Relaxed structures from a DFT study of Cl on C's site at the threading edge (a-type) dislocation in SiC (P63mc)

They can include metastable forms and reference structures, such as a clean host or a free molecule. Learned potentials proposed many of the starting structures, and made any amorphous part.

The defect in the dipole's cell (C239ClSi240, charge +1), relaxed in r2SCAN:
480
Lattice="13.9724 -16.1839 0.0157 16.7774 16.1839 -0.0009 0 0 10.0766" pbc="T T T"
Si 7.491 -5.983 0.007
Si 19.747 -5.718 0.014
Si 3.023 -3.264 0.009
Si 8.906 -3.337 0.009
Si 11.852 -3.203 0.009
Si 14.897 -3.144 0.009
Si 18.034 -3.038 0.012
Si 24.559 -3.032 0.016
Si 21.304 -2.872 0.015
Si 9.944 -0.532 0.008
Si 12.957 -0.453 0.007
Si 16.02 -0.392 0.013
Si 26.504 -0.377 0.016
Si 23.363 -0.289 0.041
Si 4.051 2.122 0.011
Si 7.636 2.097 0.022
Si 19.83 2.525 0.009
Si 22.568 2.508 0.02
Si 8.982 4.908 0.001
Si 15.183 5.005 0.01
Si 18.23 5.049 0.01
Si 24.19 5.038 0.008
Si 21.205 5.158 0.018
Si 19.72 7.698 0.01
Si 22.747 7.665 0.007
Si 21.217 10.243 0.005
Si 12.015 10.426 0.007
Si 18.198 10.351 0.016
Si 16.842 13.111 0.005
Si 13.73 13.154 0.001
Si 4.815 -0.768 0.078
Si 7.118 -0.805 0.113
Si 19.148 -0.261 0.107
Si 13.23 7.509 0.12
Si 16.945 7.53 0.132
Si 15.145 10.781 0.128
C 14.853 -13.958 1.9
C 10.432 -11.25 1.89
C 13.499 -11.27 1.898
C 16.63 -11.302 1.908
C 8.997 -8.601 1.885
C 12.038 -8.606 1.893
C 15.116 -8.583 1.9
C 18.232 -8.55 1.906
C 21.323 -8.526 1.908
C 7.483 -6.017 1.877
C 10.502 -5.969 1.888
C 13.527 -5.906 1.896
C 16.614 -5.838 1.9
C 19.759 -5.698 1.912
C 22.886 -5.721 1.906
C 5.96 -3.475 1.851
C 8.906 -3.373 1.884
C 3.03 -3.265 1.889
C 11.846 -3.228 1.897
C 14.874 -3.168 1.899
C 24.624 -3.072 1.906
C 18 -3.048 1.906
C 21.368 -2.841 1.901
C 7.301 -0.764 1.936
C 4.683 -0.678 1.927
C 1.85 -0.486 1.875
C 10.024 -0.55 1.886
C 12.946 -0.458 1.89
C 15.929 -0.4 1.893
C 26.57 -0.408 1.899
C 29.613 -0.437 1.898
C 23.541 -0.314 1.897
C 18.86 -0.146 1.914
C 4.107 2.105 1.897
C 7.492 2.057 1.904
C 10.759 2.208 1.892
C 13.865 2.293 1.881
C 25.511 2.311 1.881
C 28.526 2.257 1.892
C 16.837 2.393 1.862
C 19.758 2.511 1.858
C 22.585 2.452 1.88
C 5.814 4.825 1.893
C 8.965 4.889 1.901
C 12.087 4.966 1.89
C 15.152 5.025 1.88
C 24.19 5.013 1.883
C 18.17 5.075 1.879
C 21.186 5.107 1.885
C 22.727 7.635 1.88
C 10.45 7.68 1.891
C 13.546 7.688 1.905
C 16.626 7.7 1.907
C 19.663 7.678 1.883
C 21.205 10.209 1.877
C 18.189 10.328 1.884
C 12.05 10.393 1.884
C 15.145 10.388 1.904
C 16.832 13.041 1.889
C 13.773 13.071 1.886
Si 13.22 -14.843 2.528
Si 11.923 -12.155 2.526
Si 15.02 -12.172 2.524
Si 10.503 -9.495 2.525
Si 13.567 -9.489 2.527
Si 16.669 -9.479 2.527
Si 19.777 -9.494 2.526
Si 9.003 -6.869 2.525
Si 5.957 -6.835 2.525
Si 12.031 -6.84 2.526
Si 15.095 -6.779 2.526
Si 18.213 -6.688 2.528
Si 21.311 -6.648 2.53
Si 4.46 -4.253 2.518
Si 7.458 -4.302 2.517
Si 10.422 -4.22 2.523
Si 13.409 -4.121 2.526
Si 16.506 -4.026 2.528
Si 26.124 -3.987 2.536
Si 22.932 -3.852 2.545
Si 19.721 -3.781 2.54
Si 5.982 -1.771 2.513
Si 8.728 -1.631 2.52
Si 3.202 -1.496 2.536
Si 11.56 -1.446 2.522
Si 14.535 -1.382 2.52
Si 17.619 -1.255 2.53
Si 24.936 -1.289 2.537
Si 28.023 -1.318 2.534
Si 5.706 0.988 2.473
Si 9.268 1.163 2.505
Si 2.378 1.27 2.507
Si 12.427 1.306 2.513
Si 15.468 1.371 2.513
Si 23.949 1.445 2.52
Si 26.935 1.367 2.528
Si 18.388 1.515 2.5
Si 4.205 3.926 2.502
Si 7.404 3.896 2.501
Si 10.567 4.001 2.511
Si 13.67 4.065 2.515
Si 16.705 4.127 2.514
Si 25.653 4.069 2.522
Si 19.711 4.206 2.53
Si 22.659 4.167 2.532
Si 8.897 6.726 2.517
Si 11.975 6.748 2.54
Si 24.239 6.741 2.525
Si 15.097 6.769 2.512
Si 18.182 6.788 2.548
Si 21.204 6.811 2.531
Si 19.686 9.403 2.527
Si 10.446 9.517 2.518
Si 13.555 9.499 2.51
Si 16.67 9.478 2.516
Si 18.285 12.089 2.526
Si 15.268 12.206 2.545
Si 17.083 14.831 2.521
Si 21.796 -0.94 2.612
Si 21.133 1.465 2.587
C 5.958 -1.862 4.329
C 13.264 -14.86 4.427
C 11.945 -12.167 4.421
C 15.038 -12.181 4.424
C 10.508 -9.504 4.416
C 13.575 -9.497 4.422
C 16.677 -9.485 4.428
C 19.788 -9.511 4.434
C 9.002 -6.879 4.407
C 12.028 -6.852 4.417
C 5.945 -6.84 4.404
C 15.091 -6.787 4.426
C 18.216 -6.701 4.434
C 21.324 -6.674 4.436
C 4.445 -4.283 4.389
C 7.455 -4.333 4.393
C 10.416 -4.246 4.406
C 13.386 -4.135 4.42
C 16.487 -4.033 4.432
C 26.167 -4.012 4.434
C 19.73 -3.807 4.444
C 8.756 -1.709 4.4
C 3.24 -1.523 4.41
C 11.523 -1.469 4.416
C 14.499 -1.397 4.416
C 28.068 -1.35 4.427
C 17.581 -1.271 4.418
C 24.982 -1.304 4.428
C 21.913 -1.232 4.406
C 5.65 1.063 4.417
C 9.246 1.17 4.421
C 2.412 1.266 4.418
C 12.371 1.306 4.417
C 26.978 1.35 4.421
C 15.399 1.37 4.414
C 23.974 1.418 4.41
C 18.304 1.576 4.394
C 21.088 1.638 4.397
C 4.212 3.932 4.411
C 7.403 3.871 4.415
C 10.565 4.002 4.414
C 13.653 4.071 4.413
C 25.666 4.056 4.416
C 16.669 4.152 4.409
C 22.667 4.192 4.408
C 19.661 4.277 4.403
C 8.912 6.714 4.418
C 24.238 6.746 4.409
C 12.009 6.754 4.418
C 15.09 6.798 4.396
C 18.136 6.823 4.409
C 21.185 6.825 4.405
C 19.665 9.395 4.404
C 10.485 9.481 4.42
C 13.593 9.477 4.398
C 16.648 9.465 4.394
C 18.29 12.069 4.404
C 15.289 12.16 4.415
C 17.125 14.798 4.414
C 22.983 -3.947 4.45
Si 14.878 -13.961 5.048
Si 10.438 -11.265 5.045
Si 13.509 -11.277 5.044
Si 16.633 -11.303 5.041
Si 9.001 -8.612 5.045
Si 12.041 -8.616 5.045
Si 15.117 -8.586 5.044
Si 18.23 -8.555 5.045
Si 21.317 -8.532 5.045
Si 7.485 -6.037 5.043
Si 10.499 -5.986 5.045
Si 13.519 -5.914 5.045
Si 16.608 -5.837 5.046
Si 19.755 -5.7 5.041
Si 22.897 -5.748 5.046
Si 5.96 -3.521 5.046
Si 8.9 -3.43 5.049
Si 3.061 -3.274 5.036
Si 11.823 -3.247 5.043
Si 14.851 -3.173 5.043
Si 24.63 -3.064 5.045
Si 17.991 -3.031 5.046
Si 21.427 -2.88 5.046
Si 4.8 -0.69 5.002
Si 12.905 -0.481 5.046
Si 15.921 -0.408 5.039
Si 26.59 -0.413 5.044
Si 23.463 -0.34 5.023
Si 18.951 -0.099 4.965
Si 7.487 2.014 5.038
Si 4.107 2.123 5.023
Si 10.74 2.194 5.035
Si 28.547 2.246 5.047
Si 13.839 2.262 5.038
Si 25.507 2.284 5.046
Si 16.806 2.373 5.047
Si 22.563 2.421 5.026
Si 19.72 2.53 5.031
Si 5.812 4.816 5.03
Si 8.953 4.864 5.026
Si 12.078 4.938 5.032
Si 15.142 5.006 5.03
Si 24.195 5.002 5.043
Si 18.155 5.072 5.04
Si 21.185 5.089 5.034
Si 22.73 7.623 5.042
Si 10.444 7.666 5.031
Si 13.537 7.675 4.977
Si 16.632 7.693 4.982
Si 19.673 7.669 5.041
Si 21.21 10.197 5.041
Si 18.203 10.325 5.032
Si 12.052 10.392 5.027
Si 15.152 10.398 4.979
Si 16.868 13.044 5.037
Si 13.789 13.08 5.034
Si 7.278 -1.034 5.101
Si 9.962 -0.571 5.063
Si 1.926 -0.489 5.058
Si 29.66 -0.439 5.054
C 14.869 -13.96 6.942
C 13.505 -11.267 6.934
C 16.628 -11.3 6.936
C 10.441 -11.248 6.93
C 9.006 -8.584 6.924
C 12.04 -8.597 6.931
C 15.116 -8.581 6.937
C 18.233 -8.565 6.943
C 21.328 -8.538 6.944
C 7.485 -6.004 6.918
C 10.495 -5.95 6.926
C 13.52 -5.897 6.934
C 16.613 -5.841 6.943
C 19.752 -5.726 6.944
C 5.954 -3.5 6.908
C 8.87 -3.355 6.914
C 3.044 -3.278 6.906
C 11.813 -3.221 6.927
C 14.858 -3.163 6.934
C 18 -3.061 6.945
C 24.604 -3.061 6.946
C 5.136 -0.781 6.876
C 6.774 -0.809 6.888
C 9.8 -0.552 6.94
C 2.042 -0.501 6.939
C 12.864 -0.466 6.932
C 15.904 -0.411 6.925
C 26.609 -0.415 6.935
C 29.686 -0.444 6.942
C 18.942 -0.304 6.863
C 23.562 -0.337 6.915
C 4.108 2.122 6.926
C 7.578 2.091 6.935
C 10.784 2.227 6.931
C 13.866 2.292 6.929
C 25.522 2.301 6.931
C 28.545 2.251 6.935
C 16.857 2.362 6.929
C 22.63 2.535 6.898
C 19.739 2.574 6.905
C 5.826 4.805 6.931
C 8.985 4.903 6.921
C 12.098 4.982 6.924
C 15.158 5.032 6.928
C 24.208 5.047 6.922
C 18.16 5.11 6.92
C 21.185 5.16 6.906
C 10.462 7.684 6.927
C 13.546 7.695 6.894
C 16.63 7.713 6.893
C 19.653 7.7 6.917
C 22.727 7.661 6.917
C 21.198 10.219 6.915
C 18.183 10.336 6.923
C 12.056 10.399 6.933
C 15.146 10.406 6.894
C 16.852 13.041 6.92
C 13.784 13.074 6.924
C 22.881 -5.73 6.951
C 21.319 -2.865 6.959
Si 15.093 8.612 7.154
Si 4.588 -2.487 7.546
Si 17.317 0.576 7.55
Si 22.329 0.836 7.549
Si 20.116 0.878 7.547
Si 10.502 5.858 7.547
Si 13.603 5.891 7.534
Si 16.65 5.943 7.539
Si 11.991 8.605 7.532
Si 18.167 8.59 7.539
Si 13.617 11.31 7.532
Si 16.72 11.285 7.535
Si 15.383 13.981 7.549
Si 16.522 -13.099 7.57
Si 13.356 -13.041 7.567
Si 11.988 -10.367 7.565
Si 15.08 -10.381 7.565
Si 18.223 -10.417 7.566
Si 8.963 -10.321 7.566
Si 7.495 -7.72 7.564
Si 10.523 -7.707 7.565
Si 13.566 -7.686 7.565
Si 16.658 -7.658 7.565
Si 19.767 -7.589 7.565
Si 22.856 -7.57 7.565
Si 5.966 -5.183 7.564
Si 8.966 -5.101 7.568
Si 11.968 -5.006 7.564
Si 15.022 -4.96 7.564
Si 18.131 -4.869 7.564
Si 24.471 -4.847 7.565
Si 21.304 -4.744 7.569
Si 7.348 -2.548 7.57
Si 10.248 -2.335 7.564
Si 13.258 -2.259 7.562
Si 16.331 -2.195 7.562
Si 26.243 -2.174 7.561
Si 23.065 -2.067 7.569
Si 19.508 -2.043 7.552
Si 8.089 0.337 7.586
Si 3.766 0.351 7.567
Si 11.232 0.443 7.567
Si 0.567 0.46 7.56
Si 14.299 0.5 7.563
Si 25.154 0.54 7.563
Si 28.208 0.49 7.568
Si 5.836 2.936 7.568
Si 9.115 3.09 7.555
Si 12.271 3.173 7.553
Si 15.32 3.232 7.561
Si 27.069 3.174 7.565
Si 24.122 3.312 7.563
Si 18.257 3.36 7.561
Si 21.197 3.456 7.557
Si 7.376 5.785 7.551
Si 22.72 5.941 7.564
Si 19.673 5.972 7.559
Si 21.206 8.504 7.556
Si 19.745 11.165 7.556
Si 18.438 13.919 7.552
C 8.952 -10.313 9.448
C 7.496 -7.701 9.444
C 5.964 -5.151 9.435
C 8.979 -5.081 9.45
C 4.528 -2.476 9.429
C 7.402 -2.505 9.435
C 3.575 0.376 9.435
C 8.282 0.379 9.441
C 11.334 0.472 9.448
C 17.435 0.604 9.436
C 22.043 0.837 9.444
C 20.411 0.861 9.44
C 15.354 3.269 9.441
C 24.092 3.318 9.437
C 18.3 3.359 9.427
C 21.201 3.506 9.423
C 13.611 5.903 9.442
C 16.664 5.942 9.438
C 19.67 5.998 9.442
C 22.721 5.966 9.441
C 21.214 8.525 9.438
C 11.987 8.608 9.445
Cl 15.094 8.621 9.44
C 18.167 8.602 9.441
C 19.718 11.166 9.446
C 13.604 11.317 9.441
C 16.71 11.303 9.445
C 18.393 13.93 9.444
C 15.341 13.982 9.448
C 14.446 -15.716 9.46
C 16.495 -13.093 9.473
C 13.324 -13.032 9.462
C 11.977 -10.358 9.457
C 15.072 -10.375 9.466
C 18.225 -10.421 9.473
C 10.523 -7.697 9.453
C 13.567 -7.676 9.461
C 16.662 -7.656 9.467
C 19.768 -7.587 9.472
C 22.855 -7.568 9.47
C 11.981 -4.988 9.458
C 15.038 -4.948 9.462
C 18.143 -4.865 9.468
C 24.475 -4.852 9.467
C 21.309 -4.756 9.477
C 10.295 -2.308 9.453
C 13.303 -2.238 9.459
C 16.376 -2.182 9.464
C 26.2 -2.167 9.463
C 19.565 -2.051 9.483
C 23.029 -2.079 9.474
C 14.379 0.531 9.452
C 28.136 0.498 9.46
C 25.044 0.56 9.456
C 5.839 2.893 9.466
C 9.147 3.11 9.463
C 12.306 3.193 9.45
C 27.04 3.189 9.451
C 7.381 5.785 9.459
C 10.516 5.872 9.456
Si 14.82 -13.946 10.087
Si 13.484 -11.256 10.085
Si 16.61 -11.291 10.087
Si 10.421 -11.237 10.083
Si 9.003 -8.58 10.084
Si 12.037 -8.588 10.083
Si 15.111 -8.571 10.084
Si 18.226 -8.557 10.085
Si 21.307 -8.53 10.088
Si 10.506 -5.943 10.083
Si 13.533 -5.884 10.083
Si 16.622 -5.826 10.082
Si 22.859 -5.71 10.089
Si 5.961 -3.434 10.066
Si 1.922 -0.472 10.07
Si 29.606 -0.41 10.09
Si 10.831 2.224 10.078
Si 13.93 2.288 10.075
Si 16.933 2.349 10.069
Si 25.466 2.32 10.081
Si 28.494 2.269 10.084
Si 5.818 4.805 10.071
Si 12.08 4.942 10.076
Si 10.398 7.684 10.074

The defect in the dipole's cell (C239ClSi240, charge +2, net moment 1 μB), relaxed in r2SCAN:
480
Lattice="13.9724 -16.1839 0.0157 16.7774 16.1839 -0.0009 0 0 10.0766" pbc="T T T"
Si 3.008 -3.277 0.006
Si 8.896 -3.33 0.01
Si 11.842 -3.198 0.009
Si 9.935 -0.521 0.007
Si 26.529 -0.401 0.015
Si 19.122 -0.257 0.013
Si 4.057 2.107 0.014
Si 7.649 2.101 0.025
Si 10.843 2.246 0.003
Si 9.009 4.916 0.002
Si 21.189 5.185 0.008
Si 16.816 13.041 0
Si 4.801 -0.778 0.078
Si 7.104 -0.801 0.111
C 5.953 -3.479 1.849
C 18.763 -0.134 1.817
C 14.859 -13.966 1.901
C 13.506 -11.273 1.899
C 16.636 -11.312 1.909
C 10.443 -11.244 1.89
C 9.001 -8.595 1.884
C 12.042 -8.602 1.893
C 15.118 -8.59 1.901
C 18.235 -8.563 1.906
C 21.331 -8.53 1.909
C 7.481 -6.014 1.876
C 10.5 -5.961 1.888
C 13.526 -5.905 1.895
C 16.609 -5.851 1.898
C 19.755 -5.715 1.908
C 22.884 -5.721 1.906
C 8.898 -3.36 1.886
C 3.019 -3.273 1.887
C 11.843 -3.222 1.897
C 14.872 -3.167 1.898
C 17.994 -3.066 1.905
C 24.616 -3.069 1.904
C 21.366 -2.842 1.885
C 4.67 -0.689 1.927
C 7.278 -0.749 1.941
C 1.838 -0.496 1.876
C 10.019 -0.54 1.886
C 12.949 -0.453 1.889
C 15.936 -0.393 1.89
C 26.555 -0.409 1.903
C 29.602 -0.444 1.899
C 23.5 -0.308 1.912
C 4.119 2.093 1.898
C 7.513 2.062 1.906
C 10.774 2.22 1.894
C 13.87 2.302 1.883
C 25.526 2.32 1.879
C 28.535 2.255 1.894
C 16.833 2.406 1.861
C 19.747 2.528 1.852
C 22.609 2.475 1.862
C 5.824 4.819 1.894
C 8.978 4.894 1.902
C 12.099 4.982 1.891
C 15.154 5.04 1.881
C 24.201 5.025 1.878
C 18.165 5.089 1.873
C 21.186 5.115 1.878
C 22.723 7.639 1.877
C 10.464 7.687 1.893
C 13.561 7.702 1.886
C 16.614 7.709 1.881
C 19.653 7.68 1.877
C 21.198 10.207 1.874
C 18.177 10.322 1.882
C 12.054 10.392 1.886
C 15.138 10.373 1.884
C 16.818 13.027 1.887
C 13.766 13.062 1.888
Si 21.688 -0.885 2.242
Si 13.233 -14.858 2.527
Si 11.935 -12.153 2.526
Si 15.029 -12.183 2.525
Si 10.506 -9.483 2.525
Si 13.568 -9.493 2.527
Si 16.671 -9.496 2.527
Si 19.789 -9.51 2.526
Si 8.998 -6.859 2.524
Si 5.945 -6.826 2.521
Si 12.025 -6.835 2.525
Si 15.084 -6.792 2.526
Si 18.202 -6.718 2.524
Si 21.32 -6.673 2.525
Si 4.447 -4.258 2.515
Si 7.449 -4.298 2.516
Si 10.41 -4.21 2.523
Si 13.395 -4.122 2.525
Si 16.482 -4.052 2.524
Si 26.143 -4.009 2.527
Si 22.948 -3.879 2.514
Si 19.693 -3.841 2.519
Si 5.967 -1.782 2.512
Si 8.712 -1.614 2.524
Si 3.189 -1.513 2.534
Si 11.55 -1.438 2.521
Si 14.519 -1.381 2.514
Si 17.575 -1.295 2.507
Si 24.942 -1.298 2.507
Si 28.026 -1.347 2.524
Si 5.738 0.957 2.469
Si 9.282 1.184 2.506
Si 2.387 1.251 2.506
Si 12.425 1.324 2.513
Si 15.451 1.396 2.508
Si 26.957 1.368 2.522
Si 23.977 1.475 2.501
Si 18.361 1.555 2.482
Si 4.218 3.91 2.502
Si 7.423 3.896 2.502
Si 10.591 4.024 2.511
Si 13.676 4.095 2.513
Si 25.668 4.093 2.519
Si 16.692 4.168 2.507
Si 22.666 4.215 2.526
Si 19.69 4.254 2.521
Si 8.928 6.728 2.515
Si 12.033 6.785 2.516
Si 15.1 6.812 2.516
Si 18.133 6.83 2.517
Si 21.183 6.834 2.522
Si 24.236 6.764 2.521
Si 19.666 9.406 2.52
Si 10.476 9.508 2.512
Si 13.588 9.484 2.515
Si 16.643 9.464 2.518
Si 15.263 12.142 2.517
Si 18.269 12.071 2.521
Si 17.073 14.801 2.516
Si 21.151 1.633 2.596
C 5.951 -1.87 4.329
C 13.277 -14.864 4.427
C 11.956 -12.161 4.422
C 15.045 -12.188 4.425
C 10.515 -9.489 4.415
C 13.576 -9.499 4.422
C 16.675 -9.502 4.429
C 19.791 -9.524 4.435
C 9.001 -6.87 4.406
C 5.942 -6.835 4.401
C 12.025 -6.846 4.416
C 15.082 -6.797 4.425
C 18.197 -6.738 4.432
C 21.319 -6.692 4.435
C 4.439 -4.286 4.387
C 7.45 -4.329 4.392
C 10.408 -4.237 4.406
C 13.377 -4.136 4.419
C 16.471 -4.056 4.428
C 26.147 -4.007 4.43
C 19.681 -3.9 4.437
C 22.944 -3.92 4.437
C 8.741 -1.694 4.402
C 3.232 -1.534 4.407
C 11.511 -1.465 4.415
C 14.478 -1.406 4.41
C 28.076 -1.362 4.421
C 17.568 -1.326 4.394
C 24.978 -1.316 4.404
C 5.673 1.048 4.417
C 9.257 1.181 4.423
C 2.421 1.255 4.418
C 12.377 1.311 4.418
C 15.403 1.382 4.412
C 27.002 1.366 4.421
C 24.047 1.513 4.401
C 18.311 1.567 4.391
C 21.167 1.653 4.381
C 4.22 3.919 4.412
C 7.413 3.869 4.416
C 10.577 4.01 4.415
C 13.657 4.079 4.413
C 25.69 4.096 4.414
C 16.674 4.158 4.405
C 22.686 4.221 4.402
C 19.667 4.256 4.398
C 8.922 6.711 4.419
C 12.027 6.773 4.416
C 15.092 6.804 4.41
C 18.123 6.827 4.401
C 21.179 6.83 4.399
C 24.242 6.765 4.406
C 19.661 9.396 4.398
C 10.478 9.492 4.418
C 13.59 9.481 4.413
C 16.644 9.46 4.405
C 15.279 12.135 4.409
C 18.283 12.061 4.4
C 17.122 14.784 4.411
Cl 21.407 -1.107 4.524
Si 14.896 -13.971 5.05
Si 13.524 -11.278 5.046
Si 16.642 -11.322 5.042
Si 10.465 -11.238 5.048
Si 9.004 -8.596 5.044
Si 12.046 -8.607 5.046
Si 15.117 -8.599 5.045
Si 18.228 -8.593 5.047
Si 21.33 -8.565 5.049
Si 7.476 -6.031 5.042
Si 10.493 -5.977 5.045
Si 13.511 -5.917 5.045
Si 16.593 -5.866 5.048
Si 19.729 -5.801 5.048
Si 5.948 -3.525 5.047
Si 8.886 -3.419 5.049
Si 3.046 -3.288 5.035
Si 11.808 -3.241 5.044
Si 14.83 -3.182 5.045
Si 4.786 -0.708 5.003
Si 12.871 -0.465 5.049
Si 7.496 2.015 5.039
Si 4.12 2.105 5.023
Si 10.741 2.211 5.039
Si 13.824 2.293 5.042
Si 16.788 2.417 5.048
Si 19.757 2.523 5.029
Si 22.601 2.485 5.032
Si 5.822 4.798 5.032
Si 8.967 4.862 5.029
Si 12.086 4.967 5.034
Si 15.139 5.034 5.037
Si 24.211 5.038 5.044
Si 18.154 5.095 5.037
Si 21.181 5.11 5.029
Si 22.719 7.635 5.04
Si 10.467 7.658 5.034
Si 13.562 7.693 5.036
Si 16.613 7.707 5.036
Si 19.65 7.677 5.037
Si 21.195 10.195 5.039
Si 18.187 10.316 5.036
Si 12.068 10.381 5.036
Si 15.153 10.367 5.036
Si 16.854 13.018 5.037
Si 13.804 13.053 5.036
Si 22.903 -5.79 5.05
Si 21.318 -3.237 5.124
Si 17.954 -3.09 5.057
Si 24.643 -3.083 5.06
Si 7.254 -1.017 5.098
Si 9.946 -0.559 5.065
Si 1.922 -0.505 5.059
Si 15.822 -0.373 5.052
Si 26.68 -0.387 5.06
Si 29.682 -0.447 5.057
Si 18.581 -0.059 5.125
Si 23.894 -0.114 5.149
Si 28.586 2.256 5.051
Si 25.591 2.361 5.057
C 14.877 -13.966 6.943
C 13.513 -11.267 6.936
C 16.633 -11.309 6.938
C 10.451 -11.236 6.932
C 9.008 -8.575 6.924
C 12.044 -8.592 6.932
C 15.117 -8.587 6.938
C 18.232 -8.582 6.945
C 21.332 -8.55 6.948
C 7.483 -6 6.916
C 10.492 -5.944 6.925
C 13.518 -5.897 6.934
C 16.607 -5.853 6.942
C 19.743 -5.756 6.948
C 5.95 -3.501 6.908
C 3.038 -3.284 6.904
C 8.864 -3.349 6.915
C 11.807 -3.217 6.927
C 14.849 -3.165 6.933
C 17.984 -3.081 6.941
C 24.602 -3.063 6.944
C 5.129 -0.787 6.877
C 6.764 -0.809 6.891
C 2.041 -0.511 6.94
C 9.795 -0.546 6.942
C 12.855 -0.463 6.933
C 15.889 -0.407 6.926
C 26.617 -0.409 6.941
C 29.69 -0.45 6.942
C 18.924 -0.312 6.89
C 23.568 -0.319 6.917
C 4.115 2.112 6.927
C 7.583 2.091 6.937
C 10.79 2.232 6.935
C 13.868 2.299 6.931
C 25.541 2.324 6.938
C 28.558 2.255 6.939
C 16.859 2.373 6.926
C 19.745 2.571 6.895
C 22.644 2.551 6.896
C 5.832 4.796 6.934
C 8.993 4.902 6.924
C 12.107 4.989 6.926
C 15.162 5.037 6.923
C 18.161 5.113 6.915
C 24.215 5.061 6.921
C 21.185 5.168 6.9
C 10.469 7.685 6.929
C 13.566 7.708 6.925
C 16.614 7.723 6.919
C 19.648 7.705 6.912
C 22.725 7.668 6.915
C 21.195 10.219 6.912
C 18.181 10.333 6.915
C 12.053 10.4 6.929
C 15.146 10.384 6.923
C 16.848 13.03 6.919
C 13.782 13.068 6.923
C 22.878 -5.738 6.95
C 21.296 -2.903 6.958
Si 4.576 -2.496 7.546
Si 20.111 0.894 7.534
Si 22.331 0.866 7.539
Si 16.533 -13.111 7.572
Si 13.376 -13.042 7.571
Si 12.002 -10.359 7.568
Si 15.09 -10.39 7.567
Si 18.23 -10.438 7.569
Si 8.973 -10.305 7.567
Si 7.49 -7.712 7.563
Si 10.523 -7.698 7.565
Si 13.568 -7.688 7.566
Si 16.658 -7.678 7.567
Si 19.771 -7.629 7.571
Si 5.955 -5.184 7.564
Si 8.958 -5.094 7.568
Si 11.961 -5.002 7.564
Si 15.014 -4.967 7.564
Si 18.12 -4.902 7.567
Si 24.492 -4.872 7.569
Si 21.303 -4.818 7.591
Si 7.336 -2.545 7.571
Si 10.236 -2.328 7.565
Si 13.241 -2.254 7.563
Si 16.306 -2.199 7.563
Si 26.271 -2.189 7.57
Si 19.474 -2.081 7.552
Si 23.088 -2.095 7.554
Si 3.761 0.339 7.569
Si 8.079 0.337 7.588
Si 0.576 0.449 7.563
Si 11.217 0.456 7.57
Si 14.265 0.524 7.569
Si 28.241 0.493 7.578
Si 17.251 0.622 7.575
Si 25.215 0.579 7.596
Si 5.842 2.924 7.571
Si 9.121 3.093 7.559
Si 12.269 3.198 7.561
Si 27.101 3.194 7.574
Si 15.308 3.268 7.563
Si 24.139 3.341 7.565
Si 18.256 3.389 7.558
Si 21.197 3.48 7.55
Si 7.388 5.769 7.555
Si 10.518 5.861 7.555
Si 13.611 5.922 7.556
Si 16.644 5.974 7.558
Si 19.662 5.992 7.558
Si 22.718 5.959 7.561
Si 21.189 8.509 7.559
Si 8.904 8.585 7.557
Si 12.022 8.596 7.555
Si 15.1 8.612 7.556
Si 18.144 8.591 7.556
Si 19.728 11.156 7.556
Si 13.639 11.285 7.555
Si 16.707 11.261 7.555
Si 18.427 13.9 7.556
Si 15.39 13.961 7.555
C 8.96 -10.307 9.448
C 7.492 -7.699 9.443
C 5.959 -5.154 9.434
C 4.519 -2.481 9.428
C 7.395 -2.502 9.437
C 3.567 0.369 9.436
C 8.279 0.378 9.444
C 17.421 0.612 9.438
C 22.043 0.848 9.43
C 20.406 0.875 9.422
C 15.355 3.277 9.443
C 24.105 3.326 9.435
C 18.298 3.381 9.425
C 21.204 3.516 9.418
C 13.626 5.933 9.45
C 16.658 5.975 9.442
C 19.667 6.004 9.436
C 22.722 5.969 9.438
C 21.195 8.518 9.44
C 15.097 8.619 9.448
C 18.14 8.596 9.443
C 19.713 11.162 9.445
C 16.687 11.271 9.448
C 18.373 13.913 9.447
C 15.335 13.97 9.449
C 14.441 -15.723 9.461
C 16.5 -13.1 9.474
C 13.332 -13.035 9.465
C 11.986 -10.355 9.458
C 15.078 -10.381 9.468
C 18.231 -10.431 9.475
C 10.525 -7.692 9.453
C 13.571 -7.676 9.462
C 16.665 -7.664 9.468
C 19.774 -7.6 9.476
C 22.875 -7.575 9.475
C 8.977 -5.077 9.45
C 11.981 -4.985 9.458
C 15.037 -4.949 9.462
C 18.14 -4.876 9.467
C 24.474 -4.853 9.468
C 21.306 -4.772 9.484
C 10.291 -2.302 9.454
C 13.301 -2.235 9.459
C 16.372 -2.181 9.463
C 26.212 -2.179 9.468
C 19.555 -2.061 9.466
C 23.025 -2.075 9.454
C 11.334 0.479 9.451
C 14.376 0.535 9.455
C 28.138 0.495 9.465
C 25.053 0.56 9.471
C 5.847 2.888 9.469
C 9.157 3.113 9.466
C 12.314 3.214 9.456
C 27.054 3.194 9.455
C 7.39 5.781 9.462
C 10.53 5.879 9.459
C 12.018 8.61 9.453
C 13.617 11.296 9.45
Si 21.302 -2.901 10.05
Si 14.829 -13.96 10.088
Si 13.493 -11.26 10.087
Si 16.617 -11.304 10.089
Si 10.431 -11.225 10.084
Si 9 -8.568 10.082
Si 12.038 -8.584 10.084
Si 15.112 -8.58 10.084
Si 18.23 -8.576 10.085
Si 21.332 -8.542 10.088
Si 7.482 -5.978 10.082
Si 10.499 -5.937 10.083
Si 13.526 -5.886 10.082
Si 16.612 -5.843 10.08
Si 19.74 -5.748 10.086
Si 22.883 -5.735 10.085
Si 5.95 -3.438 10.064
Si 14.881 -3.149 10.082
Si 18.015 -3.058 10.076
Si 24.582 -3.052 10.077
Si 1.911 -0.499 10.07
Si 12.943 -0.444 10.081
Si 15.993 -0.385 10.079
Si 29.611 -0.44 10.089
Si 23.374 -0.282 10.073
Si 13.922 2.315 10.075
Si 25.487 2.339 10.081
Si 28.511 2.265 10.087
Si 16.918 2.391 10.062
Si 22.575 2.534 10.072
Si 19.818 2.557 10.065
Si 5.832 4.795 10.072
Si 12.127 5.001 10.075
Si 15.183 5.05 10.073
Si 18.187 5.115 10.074
Si 24.194 5.059 10.079
Si 10.477 7.693 10.073
Si 13.573 7.715 10.073
Si 16.622 7.726 10.075
Si 19.654 7.718 10.078
Si 22.728 7.679 10.079
Si 21.201 10.24 10.078
Si 18.174 10.337 10.077
Si 12.051 10.405 10.07
Si 15.14 10.389 10.074
Si 13.756 13.075 10.073
